Calculated properties

r2SCAN meta-GGA run on MgIrGe (space group Pnma) finished: states at the Fermi level = 0.36 per eV per atom
r2SCAN+rVV10 run on C12H12CuN2O6S (space group C2/c) finished: nearest neighbours (H–O) = 0.99 Å, nearest neighbours (H–C) = 1.08 Å, nearest neighbours (N–C) = 1.33 Å, nearest neighbours (C–C) = 1.36 Å, nearest neighbours (O–S) = 1.47 Å, nearest neighbours (Cu–O) = 1.97 Å
r2SCAN+rVV10 run on ammonium polyphosphate form II (NH4PO3) finished: hole mass (along b) = 9.5 m_e, hole mass (along a) = 14 m_e, hole mass (along c) = 41 m_e
r2SCAN meta-GGA run on Pd3Pt2 (space group I4/mmm) finished: shear modulus = 64.4 GPa, Young's modulus = 176 GPa, Poisson ratio = 0.36, density = 15.6 g/cm³, hydrostatic bulk modulus = 215 GPa, universal anisotropy index = 0.80